DFT results

Cs2NaYH6 (100) in Fm-3m, No. 225 by DFT-r2SCAN -> surface formation energy 0.30 J/m²
ScHfN2 (100) in I41/amd, No. 141 by DFT-r2SCAN -> surface formation energy 1.62 J/m²
La2RuIr3 in P-3m1, (10-11) surface by r²SCAN+rVV10 -> surface formation energy 1.92 J/m²
CaNiZn2 (010) in Cmcm, No. 63, nonmagnetic calculation by DFT-r2SCAN -> surface formation energy 0.80 J/m²
Pt5Ga3 (021) in Cmmm, No. 65 by DFT-r2SCAN (remark: perhaps lowered by a distortion) -> surface formation energy 1.37 J/m²
Zn2InTi2TaO10 (102) in Pbcm, No. 57 by DFT-r2SCAN -> surface formation energy 0.84 J/m²
ScPd5Sn (112) in P4/mmm, No. 123 by DFT-r2SCAN -> surface formation energy 1.45 J/m²
ErScS3 (121) in Pnma, No. 62, differently terminated by DFT-r2SCAN -> surface formation energy 0.82 J/m²
MgZnTiO4 (103) in P4122, No. 91 by DFT-r2SCAN -> surface formation energy 1.44 J/m²
BaAg2GeSeS3 in Cm, (010) surface by DFT-r2SCAN -> surface formation energy 0.53 J/m²
Sr3RhPt2Sn3 (20-21) in P-62m, No. 189 by DFT-r2SCAN -> surface formation energy 0.82 J/m²
BiV2Te3I in P3m1, (11-20) surface by r²SCAN+D4 -> surface formation energy 0.69 J/m²
K2HgSiO4 (110) in I-4, No. 82 by DFT-r2SCAN -> surface formation energy 0.62 J/m²
Hg4BeSe5 (110) in I-4, No. 82 by r²SCAN+rVV10 -> surface formation energy 0.44 J/m²
ordered RbCuTe0.5S0.5 (001) in Pmmn, No. 59 by DFT-r2SCAN -> surface formation energy 0.09 J/m²
Li3Ru2IrAl6 (0001) in P-3m1, No. 164 by DFT-r2SCAN -> surface formation energy 1.36 J/m²
Ga3BAs4 (010) in Pmn21, No. 31 by DFT-r2SCAN -> surface formation energy 0.63 J/m²
Be2GeTe4 (001) in P-42c, No. 112 by r²SCAN+rVV10 -> surface formation energy 0.55 J/m²
Zr5InB8Sb (0001) in P3m1, No. 156 by r²SCAN+rVV10 -> surface formation energy 0.43 J/m²
LaNi2P2 (102) in I4/mmm, No. 139, nonmagnetic calculation by DFT-r2SCAN -> surface formation energy 1.02 J/m²
ordered Hf0.5Ti0.5O2 (110) in I41/amd, No. 141 by DFT-r2SCAN -> surface formation energy 0.94 J/m²
Ba3Ir2O9 in R-3c, (11-20) surface by DFT-r2SCAN -> surface formation energy 0.64 J/m²
In31NbSe32 (11-20) in R3m, No. 160 by r²SCAN+rVV10 (remark: perhaps lowered by a distortion) -> surface formation energy 0.67 J/m²
telluropalladinite (Pd9Te4), (011) face by RPBE (remark: perhaps lowered by a distortion) -> surface formation energy 0.50 J/m²